Simulation summary

[r2SCAN+rVV10] Sc5SbTe4 [R-3m], (01-12) surface: surface energy per unit area = 0.83 J/m²
[r2SCAN] (11-1) ThTa2O7 surface [C2/m]: surface energy per unit area = 0.99 J/m²
[r2SCAN+rVV10] (001) chalcopyrite ZnGeSb2 surface (remark: may be polar): surface energy per unit area = 0.77 J/m²
[r2SCAN] (01-12) Pb2ZrTiO6 surface [R3] (remark: perhaps lowered by a distortion): surface energy per unit area = 0.99 J/m²
[r2SCAN] (201) BaBiBS4 surface [C2/m]: surface energy per unit area = 0.20 J/m²
[r2SCAN] Ag2Cu2O3 [I41/amd], (101) surface: surface energy per unit area = 0.82 J/m²
[r2SCAN] (311) G-phase Hf6Co16Si7 surface: surface energy per unit area = 2.75 J/m²
[r2SCAN+rVV10] Cs3O [P63/mcm], (10-11) surface: surface energy per unit area = 0.14 J/m²
[PBEsol] TiCrC2 [P63/mmc], (10-12) surface, no spin: surface energy per unit area = 2.64 J/m²
[r2SCAN] (210) NiAs2O4 surface [P42/mbc] (remark: may be polar): surface energy per unit area = 0.51 J/m²
[r2SCAN] (101) CaTa2Al4 surface [I4/mmm]: surface energy per unit area = 1.69 J/m²
[r2SCAN] Fe8Ga2Si [C2/m], (112) surface: surface energy per unit area = 1.93 J/m²